Calculations on C on O's site in rutile SnO2 in P42/mnm (charge -1, 1 unpaired electron) with r2SCAN yield a distance from C to Sn (the nearest Sn) of 2.06 Å, a stretching force constant between C and Sn (the nearest Sn) of 15.3 eV/Å², a distance from C to Sn (the 2nd to 3rd nearest Sn) of 2.08 Å, a stretching force constant between C and Sn (the 2nd to 3rd nearest Sn) of 13.7 eV/Å², a distance from C to O (the nearest O) of 2.74 Å and a stretching force constant between C and O (the nearest O) of 4.0 eV/Å².